Computed values

| crystal | symmetry | case | measured | theory | remark | result |
|---|---|---|---|---|---|---|
| hexagonal gallium phosphide | P6̄m2, No. 187 | - | - | PBEsol | - | density of states within about 0.2 eV of the Fermi level 0.405 states/eV per atom; mean Fermi velocity 10.58 10⁵ m/s; energy relative to the zinc blende structure 477.5 meV/atom |
| tetragonal Hf₂ZrC₃ | I4/mmm, No. 139 | - | - | r²SCAN+SOC | - | density of states within about 0.2 eV of the Fermi level 0.120 states/eV per atom |
| monoclinic Li₂AcBSeS₃ | Cm, No. 8 | - | - | r2SCAN | - | volume 19.7 Å³ per atom |
| tetragonal BaMgAlSn₂ | I4̄m2, No. 119 | shear strain of +2.25% between the [001] and [100] directions | - | r2SCAN | - | mean distance to the nearest neighbour 3.017 Å; shortest distance from Mg to its first shell of neighbours 2.862 Å; longest distance from Mg to its first shell of neighbours 2.886 Å |
| rhombohedral Ba₃La₄O₉ | R32, No. 155 | - | - | r2SCAN | - | lowest optical phonon at the zone centre (negative if imaginary) -31.56 cm⁻¹; mean electronic relative permittivity 3.971; long-wavelength refractive index (mean over directions) 1.993; birefringence (extraordinary less ordinary index) -0.014 |
| cubic TiNiCuAl | F4̄3m, No. 216 | -1% (001) biaxial strain | - | r2SCAN | - | volume 12.8 Å³ per atom |
| tetragonal Sr₂ScSbO₆ | I4/m, No. 87 | +1.6% (110) biaxial strain | - | PBEsol | - | theoretical band gap 3.54 eV |
| monoclinic AsFCl₂ | Cm, No. 8 | - | - | r²SCAN+D3(BJ) | doubtful: it relaxed to a cell whose proportions differ from the given one's by over 8% | bulk modulus 9 GPa |
| cubic zirconia | Fm3̄m, No. 225 | - | electronic permittivity 4.8 (cubic), refractive index 2.15 (cubic, gemstone cubic zirconia); ZrO2 (baddeleyite, P21/c): size of the birefringence 0.07 (single crystal, at 589 nm) | r²SCAN+D3(BJ)-ATM | - | mean electronic relative permittivity 5.315; long-wavelength refractive index (mean over directions) 2.305; birefringence (extraordinary less ordinary index) 0.000 |
| triclinic ordered Cs₀.₅Rb₀.₅SbS₀.₅Te₁.₅ | P1, No. 1 | - | - | r²SCAN+D3(BJ)-ATM | - | hole mass (harmonic mean over directions) 1.867 m_e |
| monoclinic SrLaF₅ | C2/c, No. 15 | - | - | HSE06 | - | mean electron mass 0.69 electron masses |
| monoclinic ordered GaTe₀.₅S₀.₅ | C2/m, No. 12 | - | - | SCAN+rVV10 | - | mean electron mass 0.30 electron masses |
| SrF2 | P42/mnm | - | - | PBEsol | - | energy relative to the fluorite structure 111.1 meV/atom |
| SrAgZnGa | R3m | - | - | PBEsol | doubtful | Drude plasma energy (along c) 3.069 eV; resistivity times mean free path, ρλ (along c) 33.31 10⁻¹⁶ Ω m² |
| tetragonal KBiF₄ | I4₁/amd, No. 141 | - | - | PBEsol | - | bulk modulus 64 GPa |
| In2BiSbTe4 | P2/m | - | - | r2SCAN | without LO-TO splitting | top optical phonon 115 cm⁻¹ |